Simulation summary

Q: What does HSE06 give for the C_O–Si_Al complex in α-Al2O3 [R-3c, No. 167] (charge +2, spin 1/2, about C1 symmetry, nucleus: Al with 6 O at 1.83 to 2.01 Å, 2.95 Å from the atom with the most spin) (remark: the isotropic part lacks core polarization)?
A: The principal ²⁷Al hyperfine value (smallest in size) is 13.8 MHz, the principal ²⁷Al hyperfine value (middle in size) is 14.5 MHz and the principal ²⁷Al hyperfine value (largest in size) is 19.0 MHz.

Q: What does HSE06 give for a Fe_Al center in Al1 N1 (charge -1, spin 2, about Cs symmetry, nucleus: Al with 4 N at 1.84 to 1.91 Å, 3.09 Å from the atom with the most spin) (remark: the isotropic part lacks core polarization)?
A: The principal ²⁷Al hyperfine value (smallest in size) is 1.17 MHz, the principal ²⁷Al hyperfine value (middle in size) is 1.64 MHz and the principal ²⁷Al hyperfine value (largest in size) is 3.28 MHz.